According to GW (G₀W₀@PBEsol), X2-scandium oxyorthosilicate has a calculated widest gap near the Fermi level of 7.065 eV and a calculated gap between filled and empty levels of 7.065 eV. At the PBEsol level, the (10-11) facet of rhombohedral CoNi2Al2 intermetallic (R-3m) (thickness t = 9.1 Å) (remark: doubtful: the cells may differ in a second way, such as a distortion that only some of them made, so their differences needn't come from the stated change) shows a surface energy of 1.87 J/m2. At the vdW-DF3-opt1 level, a neutral C-on-N antisite (site 2 of 3) in HfNb5C3N3 (P3m1) (48-atom cell) shows a density of states within about 0.4 eV of the Fermi level of 0.349 states/eV per atom. At the TM level, Ag substituting for Mn in CaMn2Bi2 (P-3m1) (1 in 12) (remark: doubtful: the moment doesn't fit the electron count, so bands are partly filled on this k-mesh) shows a calculated gap between filled and empty levels of 0.000 eV. At the PBEsol level, orthorhombic NaSi3Ge3 (Cmc2_1) shows a density of 3.822 g/cm³, a mean distance to the nearest neighbour of 2.519 Å, a lattice constant a of 4.233 Å, a lattice constant b of 10.77 Å, a lattice constant c of 12.40 Å and a mean distance from Si to its 4 nearest neighbours of 2.421 Å. According to r2SCAN, neutral antisite cobalt on the gallium sublattice in tetragonal Y2Co2Ga intermetallic (P4/mbm) (simulation box of 30 atoms) has a mean outward shift of the defect site's first shell of neighbours of -0.293 Å and a largest shift of a host atom of 0.326 Å. According to r2SCAN, the (11-20) facet of rhombohedral scandium indium selenide ScInSe2 (R-3m) (thickness t = 7.7 Å) has an ionization potential of 4.69 eV. At the LDA level, the (001) facet of orthorhombic Hf5NbRu6 intermetallic (Immm) (thickness t = 20.3 Å) shows a work function of 4.10 eV. At the r2SCAN level, hexagonal Ba3Sb2P (P-62m) shows a formation energy of -1.22 eV/atom. At the HSE06 level, tetragonal scandium aluminum nitride ScAlN2 (P4mm) shows a calculated widest gap near the Fermi level of 1.327 eV and a calculated gap between filled and empty levels of 1.327 eV. At the LDA level, the (110) surface of Zr5Ru4Ni (P4/mmm) (9.1 Å film) shows a work function of 3.89 eV. According to r2SCAN-L, tetragonal CrPd4Au4 intermetallic (I4/mmm) (remark: not the ground state) has a density of states within about 0.4 eV of the Fermi level of 0.710 states/eV per atom, a spin polarisation near the Fermi level of 38.65 % and a largest spin moment on one atom of 3.406 μB.